Calculated properties

ordered Sc3Al0.5Ga0.5Si2 (space group C2/m), biaxial ε∥ = -1.6%, (001) plane | vdW-DF2 | computed VBM–CBM gap 0.00 eV
Ni2ZrSi2 (space group I4/mmm) | PET-OMat-S (machine-learned potential) (remark: without LO-TO splitting) | highest Γ-point phonon frequency 485 cm-1
Pd2Na (space group Fd-3m) | HISS (remark: without LO-TO splitting) | highest Γ-point phonon frequency 270 cm-1
AlB2-type HfB2 | PBEsol | phonon-limited basal-plane resistivity at 300 K 4.429 uOhm cm | dimensionless electron–phonon coupling λel-ph 0.122 | electronic mean free path ℓ at 300 K 48.58 nm; vs lab value: resistivity 9.09 μΩ cm
InCo3Mg2 (space group Cmmm) | optB88-vdW | computed VBM–CBM gap 0.00 eV
Ni3Nb (space group Pmmn), +1% uniaxial deformation along [010] | r2SCAN+rVV10 | computed VBM–CBM gap 0.00 eV
Hg2MgS3 (space group Cc) | MACE-MPA-0 (machine-learned potential) | mean atomic volume 25.7 Å³ per atom
CsNaLi2Te2 (space group P4mm) | r²SCAN | mean atomic volume 32.9 Å³ per atom